Calculated properties

Q: What does hybrid DFT (HSE06) give for the (100) surface of Au2AgIn (I-4m2) (8.2 Å film)?
A: The calculated band gap E<sub>g</sub> is 0.00 eV.

Q: What does DFT (r2SCAN) give for the trigonal ZnIr<sub>2</sub>Sn<sub>2</sub>(11-20) surface (P-3m1, trigonal) (thickness t = 8.7 Å)?
A: The surface energy per unit area is 1.19 J/m^2.